Crystal & Symmetry & System & Functional & Remark & Result \\
\hline
cubic boron nitride & - & C–C defect pair (C_N–C_N), charge-state-specific ground-state geometry & DD-r2SCAN & not checked against measurements & lowest eigenvalue of the elastic dipole tensor in charge state 0 (positive for lattice expansion) -9.6 eV; middle principal value of the elastic dipole tensor Pij at q = 0 (positive = expands the crystal) 15.2 eV; elastic dipole tensor, max. principal value (q = 0, > 0 for expansion) 21.7 eV \\
bixbyite yttrium(III) oxide & - & Si–H defect pair (Si_Y–H_i), charge +2, C1 symmetry, local vibrational mode: the 6th highest of 7, mainly a stretch of O-Si & r2SCAN & its lab check passed, but had no case like this & vibrational frequency in the harmonic approximation 766 cm-1; harmonic vibrational frequency with silicon-30 substituted for the defect's silicon-28 atom 757 cm-1; harmonic LVM frequency with one ¹⁶O located 1.69 Å from the defect Si replaced by ¹⁸O 745 cm-1 \\
metallic rhodium & Fm-3m, cubic & vacancy-mediated migration of Os, replacing rhodium, with a rhodium-site vacancy as its partner & RPBE on r2SCAN geometries & - & local magnetic moment on Os in the transition state 0.41 μ_B \\
amorphous form of InGaZnO4 & - & O atom (bonded to 1 Ga and 3 Zn; 2.78 Å from the defect) at an O vacancy with one H 3.4 Å away (charge -1; as H on metal; the missing O was bonded to 3 In and 1 Ga; the metals nearest to the vacant site are Ga at 1.5 Å, Zn at 1.9 Å, Ga at 2.2 Å, Zn at 3.2 Å and Ga at 3.3 Å) & HSE06 on r2SCAN geometries & such values missed their lab check; a learned potential made the glass; metals trap two of the electrons, and in HSE06 such forms are almost never as stable as charge +1 & ¹⁷O C_Q -3.37 MHz \\
(11-20) surface of AlN, otherwise clean & - & reaction H2(g) + C2H5* → H* + C2H6(g) (exchange with a surface group; the molecule's H atom bonds to the surface group's C atom, and the rest of the molecule stays on the surface) at a surface Al atom, an adjacent N capped with H, A_cell = 1.07 nm² & r2SCAN+rVV10 & - & change in outward dipole moment per cell from the pre-reaction to the post-reaction surface (any gaseous product removed) -0.01 e Å \\
Ni at the fcc Al Σ5 (210)[001] symmetric tilt GB & - & solute coverage of one atom per 0.89 nm² & r2SCAN & only its sign was checked against measurements; may depend on the cell's size & change in ideal work of separation per segregant atom, Rice-Wang thermodynamic model, segregant at its most favourable site on either fracture surface (negative if embrittling) 0.91 eV; change in ideal work of separation per area, solute in its most stable free-surface site on either side 0.16 J/m² \\
amorphous 1:3:2 indium-gallium-zinc oxide & - & O atom (neighbours Ga at 1.83 Å (which has 4 O), Ga at 1.88 Å (4 O), Zn at 2.03 Å (4 O)), melt-quench model no. 6, without defects, 1 eV smearing, energy calibration from the experimental ZnO peak position & r2SCAN with half a core hole & such values missed their lab check; a learned potential made the glass & O K-edge absorption onset at a cross section of 0.25 Mb 533.01 eV; E_centroid (O K-edge XAS, 528–548 eV) 538.96 eV; 1st peak energy in O K-XANES (of 2 peaks) 535.0 eV; O K-edge XAS peak position (peak 2 of 2) 537.5 eV \\
W-O bond breaking by F⁻(aq) in WO3 modeled as a WO2(OH)-OWO2OH cluster & - & with 1 additional explicit H₂O, etchant 1 mol/L, path beginning with the incoming ligand binding to the metal & LC-ωPBE-D3(BJ)/SMD//B3LYP-D4 & this method missed its lab check; the change with temperature is unreliable; rough, as its top isn't a saddle; the metal has fewer neighbors than in many solids, so may react far more easily than its film; the metal may hold too few waters; with so few waters the barrier may be far off; ωB97M-V's barriers on metals are below measured ones; forms with a further bridge, which can be much lower, were left out & log10 of the Eyring rate constant per bond (s⁻¹) at 80 °C and 1 M etchant 7.1 \\
wurtzite gallium(III) nitride & P6_3mc, hexagonal & Sn–F defect pair (Sn_Ga–F_i), charge 0, Cs symmetry, local vibrational mode: the 2nd highest of 6, mostly of atoms other than the defect's F & r2SCAN & - & vibrational frequency in the harmonic approximation 797 cm-1 \\
4H-SiC (P63mc) at a substitutional Cd doping level of 7.6×10²⁰/cm³ (1.56% of C lattice sites) & - & periodically repeated neutral dopants, h site coordinated by 4 Si, r2SCAN lattice constants of the pristine host, site symmetry 3m, no SOC & r2SCAN & not checked against measurements & rms hole–defect scattering matrix element of the dopant multiplied by supercell volume Ω, for q = 0.59 Å⁻¹ at 0.14 eV from the valence band maximum 95 eV Å³ \\
amorphous In-Zn oxide (In:Zn = 1:5) & - & O atom (bonded to 2 In and 2 Zn; 2.86 Å from the defect) at interstitial H (charge +1; as a hydroxyl; nearest metals Zn at 2.3 Å, Zn at 2.4 Å, In at 2.5 Å, In at 2.7 Å and Zn at 2.9 Å) & r2SCAN & not checked against measurements; a learned potential made the glass; without the cell's charged background, about 0.2 eV higher per unit of positive charge; with the core hole its sign may differ & initial-state O 1s core-level binding energy shift relative to the O average in the defect-free film 0.10 eV; initial-state contribution to the O 1s binding energy shift, referenced to the same atom with no defect present 0.03 eV \\
bare Cu(100) & - & Si atom (in ClH2Si; bonded to 2 H and Cl, and to 4 Cu of the surface) of the adsorbed product of the step SiH2Cl2 → SiH2Cl* + Cl*, coverage 0.99 per nm² & r2SCAN ΔSCF on r2SCAN+rVV10 geometries & not checked against measurements; the product may have lower forms & work-function-corrected Si 2p3/2 BE shift (adsorbate-free surface Φ added) relative to Si coordinated by 2 H and 2 Cl in gas-phase SiH2Cl2 -3.74 eV; Si 2p3/2 initial-state CLS (vs. Si bonded to 2 H and 2 Cl in gas-phase SiH2Cl2, adsorbate-free surface work function added) -0.29 eV; final-state (screening) part of the Si 2p3/2 shift (relative to Si bonded to 2 H and 2 Cl in gaseous SiH2Cl2, after adding the adsorbate-free surface's work function) -3.45 eV \\
reaction MoH2(EtCp)2* → MoH2(cyclo[C(CH2CH2)CHCHCHCH])(EtCp)* + H* on Mo(110) precovered with 9.1 H per nm² & - & A = 1.75 nm² & optB88-vdW//rev-vdW-DF2 & the same calculation in rev-vdW-DF2 missed its lab check on clean surfaces' barriers & transition-state energy relative to the gas-phase reactant -3.20 eV; ΔETS relative to the clean surface (gas-phase reference for both) 0.60 eV \\
indium gallium oxide (amorphous, 3 In per 1 Ga) & - & O atom (bonded to 2 In and 1 Ga at 1.95 to 2.09 Å), quenched structure 8, no defects & LAK on r2SCAN geometries & such values missed their lab check; a learned potential made the glass & ¹⁷O C_Q 3.67 MHz \\
H adatom on single-layer 1T-PtSe2 & - & - & rev-vdW-DF2 & not checked against measurements & E_ads (vs. isolated atom, negative = bound) -1.441 eV \\
tantalum mononitride & P-62m, hexagonal & vacancy-mediated migration of Ir, replacing tantalum, with a tantalum-site vacancy as its partner & r2SCAN & not checked against measurements; activation energies built on it missed their lab check & activation energy for migration in the [001] direction 3.50 eV; upper bound on the migration barrier for three-dimensional diffusion 4.82 eV; highest transition-state energy among the impurity hops, referenced to the ground-state impurity–vacancy complex 1.42 eV \\
amorphous 5:1:6 indium-gallium-zinc oxide & - & O atom (bonded to 1 In and 3 Zn; 3.81 Å from the defect) at an O vacancy (charge +2; the missing O was bonded to 1 In, 1 Ga and 2 Zn; nearest metals Zn at 1.9 Å, Zn at 2.2 Å, Ga at 2.4 Å, In at 2.6 Å and Zn at 3.1 Å) & LAK on r2SCAN geometries & such values missed their lab check; a learned potential made the glass & ¹⁷O C_Q 1.54 MHz \\
anatase titania & - & Co replacing Ti, charge +2, spin 3/2, about C1 symmetry, nucleus: O with 3 Ti at 1.91 to 2.00 Å, 4.21 Å from the atom with the most spin, mean of 2 alike & DD-PBE0 on HSE06 geometries & a lower, rearranged state exists & ¹⁷O Fermi contact term -2.11 MHz; ¹⁷O anisotropic hfi parameter (A∥ − a)/2 -1.95 MHz; atomic spin population (Voronoi partitioning) 0.032 electrons \\
gaseous AlH(nPr) & - & name: hydrido(propyl)aluminium & G0W0@ωB97X-D3(BJ)//ωB97X-D3(BJ) & not checked against measurements & binding energy of occupied level 1 counted down from the HOMO, degenerate levels counted once 7.5 eV; binding energy of occupied level 2 counted down from the HOMO, degenerate levels counted once 9.8 eV; binding energy of occupied level 3 counted down from the HOMO, degenerate levels counted once 10.3 eV; binding energy of occupied level 4 counted down from the HOMO, degenerate levels counted once 12.3 eV; binding energy of occupied level 5 counted down from the HOMO, degenerate levels counted once 12.3 eV; binding energy of occupied level 6 counted down from the HOMO, degenerate levels counted once 12.5 eV \\
H2O2/HCl oxidation of the Ge-H bond in the SiGe cluster model GeH(SiH3)2-H, in water & - & +3 explicit H2O, [preassociated etchant] = 1 M, one-step oxidation & ωB97M-V/SMD//B3LYP-D4 & this method missed its lab check & ΔGRC relative to isolated reactants (T = 25 °C) 28.8 kJ/mol; transition-state free energy relative to infinitely separated reactants at 25 °C (Ge–O and H–O bonds form as Ge–H and O–O bonds break) 129.6 kJ/mol; G(product complex) − G(separated reactants) at 25 °C -366.4 kJ/mol \\
single Zn atom adsorbed on clean InP(110) & - & - & transition-state theory on r2SCAN+rVV10 & this method missed its lab check on barriers; the adatom is metastable, as it's lower once it enters or rearranges the surface & per-path rate constant for hopping in the direction with the second-lowest barrier at 25 °C 0.0098 s⁻¹; per-path rate constant for hopping in the direction with the second-lowest barrier at 100 °C 14 s⁻¹; per-path rate constant for hopping in the direction with the second-lowest barrier at 250 °C 51000 s⁻¹; per-path rate constant for hopping in the direction with the second-lowest barrier at 400 °C 5e+06 s⁻¹ \\
Ni(iPr-dad)2 adsorbed on Ni/Si-terminated NiSi(111) precovered with 3.9 I per nm² & - & 1.54 nm² cell, iPr-dad: 1,4-diisopropyl-1,4-diazabutadiene & rev-vdW-DF2 & - & length of the longest C-C bond within the adsorbed species 1.53 Å; d_max(Ni-N) within the adsorbate 1.90 Å; d_max(C-N) within the adsorbate 1.48 Å \\
amorphous LaAlO3 & - & reaction Al-O + H2 → Al-H + H-O of one molecule with one Al-O bond, at one 1.78 Å bond picked for a low transition state, with the attacked Al bonded to 4 O, and the leaving O to 3 Al and 1 La at angles of 91°, 92° and 175° to the bond & PBE0-D3(BJ) on r2SCAN+rVV10 geometries & not checked against measurements; a learned potential made the glass; the search is unsure in glasses with a metal & pre-reactive complex energy relative to the separated reactants (free molecule and empty glass) -0.08 eV \\
monoclinic zirconium oxide & - & F–Si defect pair (F_O–Si_Zr), charge 0, spin 1/2, on the O site with 4 Zr at a mean 2.21 Å, about C1 symmetry, nucleus: O with 3 Zr at 2.08 to 2.18 Å, 2.67 Å from the atom with the most spin & r2SCAN on HSE06 geometries & this charge is never the stable one; in a test radical the isotropic part was over 25% off the all-electron value & ¹⁷O Fermi contact term -28.6 MHz; ¹⁷O anisotropic hfi parameter (A∥ − a)/2 -3.54 MHz \\
the product complex of the gas-phase ligand exchange WOF4 + Al(N(CH3)2)3 → WO(N(CH3)2)F3 + Al(N(CH3)2)2F & - & singlet & ωB97M-V//ωB97X-D3(BJ) & not checked against measurements & H(298 K) − ΣH(free reactants, 298 K) -229.4 kJ/mol \\
Ge dangling bond bonded to two Si atoms and one Ge atom near the interface between SiO2 and fully relaxed Si0.25Ge0.75(001) & - & 0.9 Å into the Si0.25Ge0.75 from interface 1, total charge 0, reaction: Ge• + H2O → Ge-OH + H & r2SCAN & one path at one site in one model; the released atom ends up bonded, not free; the products have a lower arrangement; only H's modes are counted; not checked against measurements & zero-point energy of the transition state minus that of the reactant state, with hydrogen -0.221 eV; ZPE(TS) − ZPE(initial state), D isotope -0.156 eV; zero-point energy correction to the reverse barrier for hydrogen -0.082 eV; zero-point energy correction to the reverse barrier for deuterium -0.058 eV; reaction ZPE change, products minus reactants, with ¹H -0.139 eV; reaction ZPE change, products minus reactants, with D -0.098 eV \\
niobium cluster (n = 5) on a bare TiC(100) substrate & - & most stable cluster geometry obtained, surface reaction not included & RPBE & the same calculation in r2SCAN+rVV10 missed its lab check; rests on an intact structure that is metastable against reacting with the surface & energy to split into supported clusters of 3 and 2 atoms 1.43 eV \\
α-In2Se3-type monolayer Al2SeTe2 (Se-Al-Te-Al-Te, bottom to top) & - & polarization-flipped form with the fourfold metal on top, at the lattice of the polar form with the fourfold metal at the bottom & PBEsol & not checked against measurements & vacuum-to-vacuum electrostatic potential step (top minus bottom) 1.625 V \\
reaction NH* → H* + N* on Al/Co-terminated CoAl(110) precovered with 14.3 Al per nm² & - & A = 0.91 nm² & harmonic transition-state theory on r2SCAN+rVV10//rev-vdW-DF2 & the same calculation in rev-vdW-DF2 missed its lab check on clean surfaces' barriers; the surface itself rearranges; the slab's lower magnetic state isn't used & common logarithm of the rate constant of the back reaction in s⁻¹ per site, at 300 °C and unit coverages -2.3 \\
cubic diamond (carbon) & - & substitutional vanadium, charge +1, atom: C with 4 C at 1.53 to 1.57 Å and 1 V at 2.15 Å, 2.2 Å from the defect & HSE06 ΔSCF on r2SCAN geometries & such values missed their lab check; one k-point can split like atoms by about 0.3 eV & C 1s BE shift vs. pristine crystal 1.44 eV \\
β-Si3N4(0001) with surface group densities of 6.0 nm⁻² for NH2 and 6.0 nm⁻² for NH & - & etch step (*N)2(*NH)SiH + HF(g) + H2O(g) → (*N)2(*NH)SiF + H2(g) + H2O(g) (HF replacing H, with H2O as the proton's relay), in-plane cell area of 1.50 nm² & RPBE//r2SCAN+rVV10 & r2SCAN+rVV10 missed its lab check on barriers; a higher saddle may lie on the way & barrier height ΔE‡ above the adsorbed pre-reaction complex 2.04 eV \\
OH-terminated amorphous HfO2 (6.7 OH nm⁻²) & - & surface O atom (bonded to 3 Hf, and to Zr of the adsorbate; 2.6 Å below the adsorbate-free surface's top heavy atom) beside the adsorbed product of the step O-H* + Zr(NMe2)4 → O-Zr(NMe2)3* + HNMe2, coverage 0.84 × 10¹⁴ cm⁻² & r2SCAN on r2SCAN+rVV10 geometries & one small patch, and a learned potential made the glass; the product may have lower forms & net Bader charge of the oxygen atom in the ground state -1.36 e; Q_Bader of O (final state, incl. core-hole charge) -0.83 e \\